Calculated properties

| Crystal | Space group | Case | Functional | Remark | Result | experiment |
|---|---|---|---|---|---|---|
| Sb3GaSe4Te2 | Cm, no. 8 | atomically thin sheet, 1 layer | r²SCAN+D3(BJ) | doubtful | ionization potential 5.0 eV | - |
| In (indium metal) | - | slab cut parallel to the (001) plane, about 13 Å thick, with Ag for the outermost In | DFT-LDA | doubtful | near-Fermi-level density of states (DOS, window half-width ≈ 0.2 eV) 0.342 states/eV per atom | - |
| ScZnInO4 (scandium zinc indium oxide) | R3m, no. 160 | - | MACE-MPA-0 (machine-learned potential) | without LO-TO splitting | highest Γ-point phonon frequency 561 1/cm | - |
| alpha-tin(II) sulfide(010) slab | Pnma, no. 62 | 6.0 Å film | DFT (PBEsol) | - | electron affinity χ 4.4 eV | SnS (Pnma): electron affinity 3.65 eV (single crystal, 300 K, XPS and IPES) |
| InI (indium monoiodide) | Cmcm, no. 63 | - | DFT-LDA | - | calculated bandgap 1.2 eV | - |
| In2NP(11-20) slab | P3m1, no. 156 | 7.8 Å film | hybrid DFT (HSE06) | - | electron affinity χ 4.4 eV | - |
| InAl3N4 | Pm | neutral Al-on-In antisite, 32-atom cell, from the pure elements | rSCAN | doubtful: it includes the strain energy of another functional's geometry | formation enthalpy -3.3 eV | - |
| TaMoC2 (tantalum molybdenum carbide) | P-6m2, no. 187 | - | SevenNet-l3i5 (machine-learned potential) | without LO-TO splitting | highest Γ-point phonon frequency 641 1/cm | - |
| TiHfCN | R3m | - | DFT (PBE) | - | cell parameter a 3.155 Å; c-axis length 15.42 Å | - |
| RbLaRu2O6 (rubidium lanthanum ruthenium oxide) | P4/mmm, no. 123 | neutral O vacancy (VO) (site 3 of 3), 30-atom cell | DFT (PBE) | - | average nearest-neighbor outward relaxation at the defect site -0.048 Å; maximum host-atom displacement 0.268 Å | - |
| FeCoPtNi intermetallic | Pmmm, no. 47 | - | LAK | doubtful: it includes the strain energy of another functional's geometry | E_f -0.2 eV per atom | - |
| ordered Zr1.5Ti0.5N | Amm2, no. 38 | neutral N self-interstitial (N_i), 24-atom cell, from the pure elements | DFT (PBE) | - | formation enthalpy -2.7 eV | - |
| ZnCl2 (zinc dichloride) | R-3m, no. 166 | atomically thin sheet, 2 layers | rev-vdW-DF2 | - | electron affinity χ 3.7 eV | - |
| ZrBr4 (zirconium(IV) bromide) | P2/c, no. 13 | - | PBE+D3(BJ) | - | E_f -1.7 eV per atom | ZrBr4 (cubic, Pa-3): formation enthalpy -760 kJ/mol |
| zinc-blende BeSe | F-43m | Sb substituting for Se, 1 in 27 | SCAN | - | maximum spin magnetic moment on a single atom 0.211 μB | - |
| CsY2CAs | P4mm, no. 99 | P incorporated on the C sublattice (PC), 1 in 6 | DFT (PBEsol) | doubtful | total spin magnetic moment of the cell 0.248 μB; maximum spin magnetic moment on a single atom 0.027 μB | - |
| L10 NiPt(101) slab | P4/mmm, no. 123 | 17.4 Å film | revPBE | - | magnetic moment 0.6 μB/atom | - |
| vacancy-ordered double perovskite Rb2TeBr6 | Fm-3m | substitutional K impurity at the Rb site, 1-in-8 replacement | DFT (r2SCAN) | - | cell parameter a 10.85 Å; average distance from the impurity site to the 12 nearest atoms 3.817 Å; atomic volume change ΔΩ/Ω0 -0.361 % | - |
| ZnGeN2 (zinc germanium dinitride) | P2_1/c, no. 14 | (010) surface plane, 6.4 Å film | HSE06@PBE | - | calculated bandgap 2.9 eV | bulk ZnGeN2 (Pna21): band gap 3.4 eV (photoluminescence) |
| ScGaAlN3 (scandium gallium aluminum nitride) | I4mm, no. 107 | (110) surface plane, 4.3 Å film | DFT-LDA | - | electron affinity χ 3.2 eV | - |
| AgReO4 | I41/a | - | HSEsol | - | calculated bandgap 3.0 eV | - |
| Bi2Se (bismuth selenide) | P-3m1, no. 164 | P incorporated on the Se sublattice (PSe) (6-fold site), 1 in 12 | DFT (PBEsol) | - | cell parameter a 4.171 Å; c-axis length 23.66 Å; average distance from the impurity site to the 6 nearest atoms 2.936 Å; atomic volume change ΔΩ/Ω0 -1.305 % | - |
| ordered Ga0.25In0.75As | R3m, no. 160 | - | DFT (PBE) | - | cell parameter a 4.301 Å; c-axis length 42.17 Å; D_calc 5.265 g/cm³; mean NN distance 2.605 Å; minimum nearest-neighbour distance 2.491 Å | - |
| Si2CGe(11-20) slab | P3m1, no. 156 | 5.1 Å film | PET-OMAD-S (machine-learned potential) | - | surface energy per unit area 0.7 J/m^2 | - |